Simulation summary

N absorbed interstitially just under the (0001) surface of Ti, 1.9 × 10¹⁴ N atoms/cm², most stable position down to a depth of 2.15 Å by rev-vdW-DF2 (remark: magnetic, but relaxed without spin) -> vertical position of N above the clean surface's outermost atoms -1.00 angstrom, distance between N and the closest Ti atom 2.03 angstrom, AIM atomic charge q_N -1.88 e
Zn on Hf's site near the interface of amorphous HfO2 on amorphous InGa3Zn2O8, 5.6 Å into the amorphous HfO2 from interface 2, at a site bonded to 7 O by r²SCAN (remark: one site in one model; the glass itself may hold the carrier; includes a wider rearrangement of the stack; involves a charge at which the stack's own anions bond to each other; not converged with the cell's size; the same calculation in HSE06 missed its lab check) -> (0/-2) charge transition level above the VBM of amorphous InGa₃Zn₂O₈ 0.42 eV
the aqueous cleavage of the Si-H bond of Si(SiH3)F2-H (a cluster model of silicon) by water (helped by NH3), 3 further explicit waters, etchant at 1 mol/L, associative path by DLPNO-CCSD(T)/CBS//B3LYP-D4 plus ωB97M-V/SMD solvation (remark: this method missed its lab check) -> ΔG‡ at 25 °C (maximum rise in G from the reactants or any prior minimum) 61.3 kJ/mol, log10 of the per-bond transition state theory rate in s⁻¹ at 25 °C in 1 M etchant 2.1
gaseous CrO2(OiPr)2, name: diisopropoxodioxochromium by r²SCAN-D4//ωB97X-D3(BJ) (remark: not checked against measurements; the double hybrid and the other functionals disagree) -> first vertical ionization energy 9.62 eV, vertical electron affinity (VEA) 1.20 eV, electron affinity (adiabatic) 2.15 eV, anion VDE 2.79 eV
zinc-blende ZnS (F-43m), vacancy of S next to a vacancy of Zn, charge 0, atom: Zn with 4 S at 2.27 to 2.38 Å, 3.7 Å from the defect by r²SCAN ΔSCF (remark: such values missed their lab check, which had only other elements) -> Zn 2p XPS chemical shift relative to the defect-free host -0.39 eV, Zn 2p initial-state CLS vs. defect-free bulk -0.40 eV, core-hole screening component of the zinc 2p XPS chemical shift vs. the defect-free crystal 0.01 eV
Al₂O₃ (amorphous) on Ga₂O₃(-201) (β phase), O atom (bonded to 3 Al at 1.80 to 1.90 Å; 2.9 Å from the defect's centre; 4.5 Å into the amorphous Al2O3 from the interface) at an O vacancy (charge 0; 1.9 Å into the amorphous Al2O3 from the interface) in a stack by r²SCAN ΔSCF on HSE06 geometries (remark: atoms' shifts narrowly missed their lab check; one small model of the interface; the glass has partly ordered) -> O 1s chemical shift relative to the same atom in the absence of the defect -0.25 eV
Ru (P6₃/mmc, no. 194), defect pair formed by two off-centre F-on-Ru substitutionals, 96 sites, pair separation 2.34 Å, site-to-site distance 2.65 Å, zero shared host neighbours, one F 2-fold and one 3-fold coordinated by Ru by RPBE on rescaled r²SCAN geometries (remark: the same calculation in r2SCAN missed its lab check on indium's pairs in Cu and Ag; may include binding to the vacancy beside F) -> Eb (positive if bound) 1.330 eV
α-cristobalite SiO2(101) with 4.9 single silanols per nm², surface O atom (bonded to Si, and to Sb of the adsorbate; 0.3 Å below the adsorbate-free surface's top heavy atom) beside the adsorbed product of the step O-SbCl2* + Te(SiMe3)2 → O-SbCl(Te(SiMe3))* + SiMe3Cl (earlier: SbCl3 binds at O-H and loses Cl as HCl), coverage 0.61 per nm² by r²SCAN on r²SCAN+rVV10 geometries (remark: the product may have lower forms) -> initial-state Bader charge of O (no core hole) -1.48 e
Si₂N₂O (Cmc2₁, no. 36), complex formed by a P-on-Si substitution and a P-on-Si substitution, charge -1, spin 1/2, about C1 symmetry, nucleus: N with 2 Si at 1.71 to 1.74 Å and 1 P at 1.73 Å, 1.73 Å from the atom with the most spin by HSE06 (remark: this charge is never the stable one) -> atomic p spin population ρp (PAW sphere) 0.031 electrons
*Si₃H₈ + *Br → *SiH₃SiH₂SiH₂ + *HBr on tetragonal WSi₂(112), Si-terminated, with 6.4 Br/nm² preadsorbed, 1.24 nm² surface supercell by rev-vdW-DF2 (remark: this method missed its lab check on clean surfaces' barriers; the surface itself rearranges; the layer rearranges into a lower form than its reference; the layer has a lower arrangement that the search missed; the barrier may be too high, as the path starts above the reactants' lowest state; the layer rearranges into a higher form than its reference, and a lower one may exist) -> reverse activation energy relative to the separately adsorbed products 0.87 eV
β-Ga₂O₃, S-on-O substitution, charge +3, spin 1/2, on the O site with 3 Ga at a mean 1.91 Å, about C1 symmetry, nucleus: Ga with 5 O at 1.88 to 2.03 Å, 2.92 Å from the atom with the most spin by r²SCAN on HSE06 geometries (remark: this charge is never the stable one; the isotropic part lacks core polarization; in a test radical the isotropic part was over 25% off the all-electron value) -> ⁶⁹Ga isotropic hyperfine coupling -18.7 MHz, ⁶⁹Ga anisotropic hyperfine parameter b (A∥ = a + 2b) 1.04 MHz
amorphous Al₂O₃ film on amorphous InGa₃Zn₂O₈, Al atom (bonded to 5 O at 1.76 to 2.04 Å; 2.2 Å from the defect's centre; 2.5 Å into the amorphous Al2O3 from the interface) at an O vacancy (charge +2; 1.9 Å into the amorphous Al2O3 from the interface) in a stack by r²SCAN ΔSCF on HSE06 geometries (remark: atoms' shifts narrowly missed their lab check; one small model of the interface; the frozen core made Al's shifts 12% off in test molecules) -> Al 2p chemical shift relative to the same atom in the absence of the defect 1.18 eV
amorphous phase of In-Ga-Zn-O with 2:3:1 cation stoichiometry, O atom (of those within 4 Å) whose 1s level changes most at an O vacancy (charge +2) by r²SCAN with a full core hole (remark: such values missed their lab check; a learned potential made the glass; some sites include a lasting rearrangement of the glass) -> ΔE_onset (O K-edge XAS, same atom with defect minus without, max over 36 sites) 0.96 eV, 1σ scatter of the energy shift of the O K-edge XAS onset over 36 sites 0.48 eV, O K-edge XAS onset shift vs. the same atom without the defect (mean of the 8 sites with 2 In and 1 Ga nearest neighbors) -0.25 eV, shift of the O K-edge absorption onset relative to the same atom without the defect, mean over the 5 sites bonded to 2 In, 1 Ga and 1 Zn 0.15 eV, O K-edge XAS onset shift vs. the same atom without the defect (mean of the 7 sites with 1 In and 2 Ga nearest neighbors) 0.19 eV, shift of the O K-edge absorption onset relative to the same atom without the defect, mean over the 4 sites bonded to 1 In, 2 Ga and 1 Zn 0.08 eV
rhombohedral LaAlO₃, Ca-on-La substitution, spin magnetic moments of 1 and 0 μB in charge states 0 and -1, respectively by HISS (remark: such values missed their lab check) -> effective phonon energy ħΩ in charge state 0, along the 0/-1 configuration coordinate 30 meV, reorganization energy in charge state -1, from the optimized geometry of charge state 0 1.37 eV, mean number of phonons emitted (Huang–Rhys factor) on relaxing in charge state -1 from the charge 0 geometry 36, effective phonon energy ħΩ in charge state -1, along the 0/-1 configuration coordinate 33 meV, PL FWHM (0 K, electron capture, initial charge 0) 0.58 eV
polar Pca2₁ phase of ZrO₂ with 6.25 cat.% Mg and compensating vacancies on 3.12% of O sites, biaxially strained (0%) (001) film, single Zr₃₀Mg₂O₆₂ SQS, coherent polarization reversal by exchange of the polar and nonpolar spacer layers by r²SCAN+rVV10 (remark: the polar phase is strongly distorted) -> transition-state volume per cation 33.79 Å^3, calculated band-gap energy (at the transition state) 4.14 eV
bare Ge(100), with buckled dimers (p(2×2)), band of the C-H stretch of CH2 bonded to C and N (the higher in wavenumber of 2 such; one mode per cell) at the reacting site after the step Hf(NEtMe)4 → Hf(NEtMe)3* + NEtMe*, 1.3 nm² cell by r²SCAN+rVV10 (remark: the product may have lower forms) -> ω_harm 3022 cm^-1, fundamental frequency in the Morse oscillator model 2889 cm^-1, harmonic frequency with H replaced by D 2232 cm^-1
ZnTe (F-43m, no. 216), Fe-on-Zn substitution, spin magnetic moments of 4 and 3 μB in charge states 0 and -1, respectively by HSE06 (remark: such values missed their lab check) -> PL FWHM (0 K, electron capture, initial charge 0) 0.12 eV, emission linewidth at 0 K for hole capture by the -1 charge state 0.12 eV
the reaction HI* → H* + I* on Si-terminated NbSi2(10-12) precovered with 9.8 Si per nm², 1.53 nm² cell by RPBE//rev-vdW-DF2 (remark: not checked against measurements; an adsorbed state may be short-lived) -> ΔEr (each adsorbed species calculated separately) -1.47 eV
vacant Si site near the boundary between SiO₂ and a Si(111) substrate, depth 7.8 Å in Si (interface 2), site coordinated by 4 Si by TASK (remark: one site in one model; one charge is only metastable; a nearby site is lower; a lower state of another sort isn't counted; the same calculation in HSE06 missed its lab check) -> (+1/0) charge transition level above the Si VBM -0.23 eV
the reaction Al(CH3)F2* → AlF2* + CH3* on Al-terminated Ni2Al3(10-11) by harmonic transition-state theory on optB88-vdW//rev-vdW-DF2 (remark: the same calculation in rev-vdW-DF2 missed its lab check on barriers) -> log10 k_fwd (s⁻¹) at 200 °C 3.0, log10 k_fwd (s⁻¹) at 300 °C 4.6, log10 k_fwd (s⁻¹) at 400 °C 5.8, log10 of the backward rate constant in site⁻¹ s⁻¹ at 300 °C and unit coverages 7.4, reactive sticking coefficient at 300 °C (log10) 0.0
amorphous In2O3, In atom (neighbours O at 2.15, 2.20, 2.26, 2.32 and 2.38 Å; H at 1.80 Å; nearest metal In at 3.33 Å; 1.8 Å from the defect) at an O vacancy holding one H (charge +1; as H on metal; the missing O was bonded to 4 In; nearest metals In at 2.0 Å, In at 2.4 Å, In at 2.5 Å, In at 2.6 Å and In at 3.4 Å) by r²SCAN ΔSCF (remark: not checked against measurements; a learned potential made the glass; without the cell's charged background, about 0.2 eV higher per unit of positive charge) -> In 3d core-level binding energy shift relative to the In average in the defect-free film 0.10 eV
amorphous indium gallium oxide with an atomic In:Ga ratio of 2:1, O atom (neighbours Ga at 1.86 Å (which has 4 O), In at 2.17 Å (5 O), In at 2.22 Å (7 O), In at 2.41 Å (7 O)), melt-quench model no. 4, without defects by HSE06 ΔSCF on r²SCAN geometries (remark: not checked against measurements; a learned potential made the glass) -> O 1s core-level binding energy shift relative to the O average in the defect-free film -0.08 eV
amorphous In-Ga-Zn oxide (In:Ga:Zn = 1:4:1), O atom (bonded to 1 In and 2 Ga; 3.00 Å from the defect) at an O vacancy (charge +2; the missing O was bonded to 2 Ga and 1 Zn; nearest metals Ga at 2.3 Å, Zn at 2.4 Å, Ga at 2.6 Å, Ga at 3.5 Å and Ga at 3.6 Å) by LAK on r²SCAN geometries (remark: such values missed their lab check; a learned potential made the glass) -> ¹⁷O quadrupolar coupling constant C_Q 4.44 MHz
gaseous CoF2(NH2), name: amidodifluorocobalt by G0W0@ωB97X-D3(BJ)//ωB97X-D3(BJ) (remark: not checked against measurements) -> ionisation energy of occupied level 13, counted from the highest, degenerate levels grouped 14.9 eV, ionisation energy of occupied level 14, counted from the highest, degenerate levels grouped 15.2 eV, ionisation energy of occupied level 15, counted from the highest, degenerate levels grouped 15.5 eV, ionisation energy of occupied level 16, counted from the highest, degenerate levels grouped 15.7 eV, ionisation energy of occupied level 17, counted from the highest, degenerate levels grouped 16.5 eV, ionisation energy of occupied level 18, counted from the highest, degenerate levels grouped 16.7 eV
(111) facet of SrF₂, reaction Sr* + 2 F* + SiI4(g) → Sr vacancy + SrFI(g) + SiFI3(g) at a top Sr atom (originally bonded to 7 F), surface unit cell of 1.29 nm² by ωB97M-V//r²SCAN+rVV10 (remark: r2SCAN+rVV10 missed its lab check on which materials etch) -> overall energy of reaction per atom etched 5.79 eV
clean m-ZrO₂(-111), surface Zr atom (bonded to 6 O, and to Cl of the adsorbate; 1.3 Å below the adsorbate-free surface's top heavy atom; one of 4 alike) beside reacted SiMeCl3 (split into CH3Cl2Si (on O and Zr) and Cl (on Zr)), coverage = 0.75/nm2 by r²SCAN on r²SCAN+rVV10 geometries (remark: other products may be lower) -> initial-state Bader charge of Zr (no core hole) 2.63 e, Bader charge on core-ionised Zr, counting the hole's positive charge 2.66 e, full span of initial-state Zr 3d5/2 XPS shifts within the set of like atoms (highest − lowest) 0.37 eV
polar orthorhombic (Pca21) Hf0.5Zr0.5O2 with Cr on 18.8% of the cation sites and compensating vacancies on 4.69% of the O sites, stress-free, one quasi-random Hf13Zr13Cr6O61 cell, lowest unconstrained path found for polarization reversal in 32 formula units by r²SCAN+rVV10 (remark: the saddle is unconfirmed) -> transition-state volume per cation 32.86 Å^3, calculated band-gap energy (at the transition state) 1.49 eV
ZrO₂ in the tetragonal P42/nmc structure with Sr replacing 6.25% of the cations, charge-balanced by vacancies on 3.12% of the O sites, epitaxially strained to the (111) plane of the polar phase at +2% biaxial strain, in its own lowest-energy orientation, single Zr₃₀Sr₂O₆₂ SQS by LDA (remark: the same calculation in r2SCAN+rVV10 missed its lab check) -> relative phase energy with the monoclinic film taken as zero -38.2 meV per formula unit
Ti substituting for Al at the coincidence interface of Al₃Sc(111) with N-terminated TiN(111), one solute per 0.87 nm² of interface, lattice-matched at 1:4 surface cells with a 0° twist, mismatch strain of -3.4% and -3.4% taken up by TiN by r²SCAN (remark: this method missed its lab check; an idealized interface, with no sites tried inside the TiN; the conductor would break within itself first) -> Rice-Wang change in cleavage work per impurity atom (negative when embrittling), impurity left on the TiN side of the cleaved interface -2.31 eV, areal change in work of separation caused by the solute (negative if embrittling), solute on the TiN fracture surface -0.43 J/m²
a single Ti adatom at a close-packed step of Nb(110) by transition-state theory on RPBE with PBEsol's prefactor (remark: the same calculation in r2SCAN+rVV10 missed its lab check on barriers; functionals disagree on its spin; the slab's magnetism may be an artefact; only a scale, as the barrier is under 3 kT) -> terrace diffusion hop rate per path at 250 °C 8.5e+10 s⁻¹, terrace diffusion hop rate per path at 400 °C 1.6e+11 s⁻¹
otherwise H-covered Si(110), reaction C2H4(g) → C2H4* (addition to dangling bonds; one C atom bonds to each site) at two top atoms that face each other across a trough (bare Ge and bare Ge), 1.25 nm² cell by HSE06-D3(BJ)//r²SCAN+rVV10 (remark: not checked against measurements) -> pre-reaction adsorption energy, negative when bound -0.51 eV, product energy referenced to the separated reactants -2.38 eV
glassy Ta₃N₅, reaction Ta-N + NH3 → Ta-NH2 + H-N of one molecule with one Ta-N bond, one scissile bond of 1.97 Å selected for a low-lying transition state, with 5 N around the target Ta and 3 Ta around the leaving N, whose other bonds are at 100° and 135° to it by r²SCAN+rVV10 (remark: not checked against measurements; a learned potential made the glass; other bonds change too; the search is unsure in glasses with a metal) -> ΔE(free molecule + empty glass → pre-reaction complex) -0.15 eV